DFT results

[DFT-r2SCAN] As vacancy near the pseudomorphic In0.5Ga0.5P/GaAs(001) interface, 2.1 Å from the interface 1 plane, in GaAs, coordinated to 4 Ga (remark: one site in one model; includes a wider rearrangement of the stack; the same calculation in HSE06 missed its lab check): U_eff = E(q+1) + E(q−1) − 2E(q) at q = -1 = 0.37 eV
[DFT-HSE06] O interstitial near the amorphous La2O3/amorphous SiO2 interface, 5.3 Å deep in the a-La2O3 layer measured from interface 1, with bonds to 3 La and 1 O when charged +2, and to 4 La when charged -2 (remark: one site in one model; includes a wider rearrangement of the stack; the defect moves or rebonds away from this site; this method missed its lab check): U_eff = E(q+1) + E(q−1) − 2E(q) at q = -1 = -1.05 eV
[TASK] interface-adjacent O vacancy for o-HfO2(100) on a-SiO2, interface 2, 4.5 Å deep in orthorhombic HfO2, Hf coordination 3 (remark: one site in one model; the same calculation in HSE06 missed its lab check): U_eff = E(q+1) + E(q−1) − 2E(q) at q = +1 = 0.60 eV, U_eff = E(q+1) + E(q−1) − 2E(q) at q = 0 = 1.27 eV, U_eff = E(q+1) + E(q−1) − 2E(q) at q = -1 = -0.04 eV
[HISS] interstitial O2 molecule in 1:1:2 amorphous In-Ga-Zn oxide (ratio In:Ga:Zn), mean of void-adjacent sites (remark: a learned potential made the glass; not checked against measurements, and a related check on crystals missed): U_eff = 0.01 eV
[DFT-r2SCAN] V_Si near the interface of SiO2 on polar 4H-SiC surfaces (interface model 4), 1.3 Å deep in 4H-SiC from interface 2, SiO2 on the (000-1) C face, 4-fold C-coordinated site (remark: one site in one model; the defect moves or rebonds away from this site; the same calculation in HSE06 missed its lab check): U_eff = E(q+1) + E(q−1) − 2E(q) at q = -2 = 0.37 eV
[DFT-HSE06] substitutional N on an O site near the amorphous HfO2/amorphous InGaZn4O7 interface, z = 0.2 Å into a-InGaZn4O7 (z = 0 at interface 2), bonding neighbors: 2 Hf, 1 Zn (remark: one site in one model; includes a wider rearrangement of the stack; not converged with the cell's size; this method missed its lab check): U_eff = E(q+1) + E(q−1) − 2E(q) at q = +4 = 1.09 eV, U_eff = E(q+1) + E(q−1) − 2E(q) at q = +3 = 0.68 eV, U_eff = E(q+1) + E(q−1) − 2E(q) at q = +2 = -0.68 eV
[TASK] a Ga vacancy near the interface of HfO2 on GaAs(110), 7.1 Å into the GaAs from interface 2, the lower (110) face of GaAs against HfO2, at a site bonded to 4 As (remark: one site in one model; the defect moves or rebonds away from this site; the same calculation in HSE06 missed its lab check): U_eff = E(q+1) + E(q−1) − 2E(q) at q = +2 = -0.75 eV, U_eff = E(q+1) + E(q−1) − 2E(q) at q = +1 = 1.31 eV, U_eff = E(q+1) + E(q−1) − 2E(q) at q = 0 = -1.05 eV, U_eff = E(q+1) + E(q−1) − 2E(q) at q = -1 = 0.64 eV
[DFT-r2SCAN] interstitial carbon near the 4H-SiC(0001)/Al2O3 interface, 3.6 Å into the 4H-SiC from interface 2, the C face, (000-1), of 4H-SiC against Al2O3, bonded to 1 C + 3 Si at charge +2, bonded to 1 C + 3 Si at charge -2 (remark: one site in one model; includes a wider rearrangement of the stack; not converged with the cell's size; the same calculation in HSE06 missed its lab check): U_eff = E(q+1) + E(q−1) − 2E(q) at q = +1 = -0.28 eV, U_eff = E(q+1) + E(q−1) − 2E(q) at q = 0 = 0.96 eV, U_eff = E(q+1) + E(q−1) − 2E(q) at q = -1 = 0.50 eV
[DFT-HSE06] interstitial O near the interface of amorphous Al2O3 on amorphous SiO2, 2.6 Å into the amorphous Al2O3 from interface 1, bonded to 1 Al + 1 Si at charge +1, bonded to 1 Al + 1 Si at charge -2 (remark: one site in one model; includes a wider rearrangement of the stack; the defect moves or rebonds away from this site; not converged with the cell's size; an unsure charge correction; its depth differs with its charge; this method missed its lab check): U_eff = E(q+1) + E(q−1) − 2E(q) at q = -1 = 0.33 eV
[DFT-r2SCAN] interstitial O near the interface of amorphous Al2O3 on amorphous InGaZnO4, 0.5 Å into the amorphous InGaZnO4 from interface 2, bonded to 1 O + 1 Zn at charge +2, bonded to 1 Al + 2 In + 1 Zn at charge -2 (remark: one site in one model; not converged with the cell's size; its depth differs with its charge; the same calculation in HSE06 missed its lab check): U_eff = E(q+1) + E(q−1) − 2E(q) at q = 0 = 0.11 eV
[HISS] Si at the Ga site near the SiO2-on-GaN polar-face interfaces, d = 3.3 Å from interface 1 into GaN, (0001) Ga-face of GaN abutting SiO2, NN: 4 N (remark: one site in one model; the same calculation in HSE06 missed its lab check): U_eff = E(q+1) + E(q−1) − 2E(q) at q = 0 = 0.75 eV
[DFT-HSE06] O vacancy close to the SiO2/Al0.25Ga0.75N interface for the two polar orientations of Al0.25Ga0.75N, 1.8 Å on the SiO2 side of interface 2 (N-face Al0.25Ga0.75N(000-1)/a-SiO2), 1 Ga + 1 Si coordinated site (remark: one site in one model; the defect moves or rebonds away from this site; not converged with the cell's size; this method missed its lab check): U_eff = E(q+1) + E(q−1) − 2E(q) at q = +1 = -1.66 eV
[HISS] Ge3≡Ge• dangling bond near the GeO2/Ge(111) interface, at a depth of 0.8 Å in the Ge from interface 2 (remark: one site in one model; the same calculation in HSE06 failed its lab check on Si and SiC): U_eff = E(q+1) + E(q−1) − 2E(q) at q = 0 = 0.55 eV
[DFT-r2SCAN] O interstitial near the amorphous ZrO2/amorphous SiO2 interface, 0.8 Å deep in the amorphous ZrO2 measured from interface #1, number of bonds: 2 to O for charge +2 e, 3 to Zr for charge -2 e (remark: one site in one model; the defect moves or rebonds away from this site; not converged with the cell's size; its depth differs with its charge; the same calculation in HSE06 missed its lab check): U_eff = E(q+1) + E(q−1) − 2E(q) at q = +1 = -0.19 eV, U_eff = E(q+1) + E(q−1) − 2E(q) at q = 0 = 0.86 eV, U_eff = E(q+1) + E(q−1) − 2E(q) at q = -1 = -0.77 eV
[DFT-r2SCAN] nitrogen on the silicon site near the SiO2/silicon(001) interface, 1.5 Å into the Si from interface 2, at a site bonded to 2 O + 2 Si (remark: one site in one model; a nearby site is lower; a lower state of another sort isn't counted; includes a wider rearrangement of the stack; its rebonding leaves an atom further out short of a bond; the same calculation in HSE06 missed its lab check): U_eff = E(q+1) + E(q−1) − 2E(q) at q = 0 = 0.46 eV, U_eff = E(q+1) + E(q−1) − 2E(q) at q = -1 = 3.33 eV, U_eff = E(q+1) + E(q−1) − 2E(q) at q = -2 = -2.36 eV
[HISS] interstitial In near the interface of amorphous HfO2 on amorphous In3GaZn2O8, 1.0 Å into the amorphous HfO2 from interface 1, bonded to 4 O at charge +3, bonded to 1 In + 3 O at charge +1 (remark: one site in one model; includes a wider rearrangement of the stack; not converged with the cell's size; the same calculation in HSE06 missed its lab check): U_eff = E(q+1) + E(q−1) − 2E(q) at q = +2 = -0.92 eV
[TASK] Ga on Si's site near the interface of amorphous SiO2 on amorphous InGaZnO4, 1.0 Å into the amorphous SiO2 from interface 2, at a site bonded to 4 O (remark: one site in one model; involves a charge at which the stack's own anions bond to each other; the same calculation in HSE06 missed its lab check): U_eff = E(q+1) + E(q−1) − 2E(q) at q = 0 = -0.68 eV
[HISS] N interstitial near the SiO2/Si3N4 interface, 1.2 Å deep in the amorphous SiO2 measured from interface #1, number of bonds: 1 to N for charge +3 e, 3 to Si for charge -3 e (remark: one site in one model; includes a wider rearrangement of the stack; the defect moves or rebonds away from this site; its depth differs with its charge; the same calculation in HSE06 missed its lab check): U_eff = E(q+1) + E(q−1) − 2E(q) at q = -1 = 2.26 eV
[DFT-r2SCAN] N on O's site in amorphous Ga-Zn oxide (Ga:Zn = 5:1), at an O site originally bonded to Ga at 1.84 Å, Ga at 1.86 Å, Ga at 2.01 Å (remark: a learned potential made the glass; not checked against measurements, and a related check on crystals missed; a single hole may be bound too weakly; one site in one model; may include the glass's own relaxation; includes a lasting rearrangement of the glass): U_eff = 0.99 eV
[TASK] single As vacancy near where HfO2 meets the In-terminated (001) face of InAs, 5.0 Å from interface 1 toward the InAs bulk, top cation-terminated (001) InAs/HfO2 boundary, bonds to 4 In (remark: one site in one model; the same calculation in HSE06 missed its lab check): U_eff = E(q+1) + E(q−1) − 2E(q) at q = +2 = -0.61 eV, U_eff = E(q+1) + E(q−1) − 2E(q) at q = +1 = 1.07 eV, U_eff = E(q+1) + E(q−1) − 2E(q) at q = 0 = -0.25 eV, U_eff = E(q+1) + E(q−1) − 2E(q) at q = -1 = 0.85 eV
[HISS] interstitial H near the interface of SiO2 on relaxed Si0.25Ge0.75(001), 8.6 Å into the Si0.25Ge0.75 from interface 1, bonded to 1 Ge + 1 Si at charge +1, bonded to 1 Si at charge -1 (remark: one site in one model; the same calculation in HSE06 missed its lab check): U_eff = E(q+1) + E(q−1) − 2E(q) at q = 0 = -0.52 eV
[DFT-HSE06] interstitial O near the interface of amorphous HfO2 on amorphous In2O3, 2.4 Å into the amorphous HfO2 from interface 1, bonded to 1 Hf + 2 O at charge +2, bonded to 2 Hf + 2 In at charge -2 (remark: one site in one model; the defect moves or rebonds away from this site; this method missed its lab check): U_eff = E(q+1) + E(q−1) − 2E(q) at q = 0 = 1.28 eV, U_eff = E(q+1) + E(q−1) − 2E(q) at q = -1 = -1.05 eV
[HISS] tungsten vacancy near the interface of amorphous HfO2 on monolayer WSe2, monolayer WSe2 side of interface 1, 3.2 Å in, site with 6 Se neighbours (remark: one site in one model; the carrier is trapped on other atoms nearby; the defect moves or rebonds away from this site; not converged with the cell's size; the same calculation in HSE06 missed its lab check): U_eff = E(q+1) + E(q−1) − 2E(q) at q = +2 = 0.35 eV
[DFT-HSE06] Ge vacancy near the interface of pseudomorphic Si on Si0.75Ge0.25(001), 7.5 Å deep in Si0.75Ge0.25 from interface 1, site coordinated by 2 Ge and 2 Si (remark: one site in one model; includes a wider rearrangement of the stack; this method missed its lab check): U_eff = E(q+1) + E(q−1) − 2E(q) at q = +1 = 0.17 eV, U_eff = E(q+1) + E(q−1) − 2E(q) at q = 0 = 0.40 eV